Calculated properties

a-InGaZnO4 (cooling rate 3 K/ps), metal atom (of those within 4 Å) whose 1s level changes most at an O vacancy (charge +2) by LAK on r²SCAN geometries (remark: such values missed their lab check; a learned potential made the glass; some sites include a lasting rearrangement of the glass) -> size of the quadrupole coupling C_Q of ⁶⁷Zn (mean over 11 sites where that is Zn) 38.6 MHz, size of the quadrupole coupling C_Q of ⁶⁷Zn (lowest of 11 sites where that is Zn) 20.0 MHz, size of the quadrupole coupling C_Q of ⁶⁷Zn (highest of 11 sites where that is Zn) 55.7 MHz, scatter (1σ) of the size of the quadrupole coupling C_Q of ⁶⁷Zn (over 11 sites where that is Zn) 12.7 MHz, size of the quadrupole coupling C_Q of ⁶⁷Zn (mean over the 4 sites where it's bonded to 3 O) 52.7 MHz, size of the quadrupole coupling C_Q of ⁶⁷Zn (mean over the 7 sites where it's bonded to 4 O) 30.6 MHz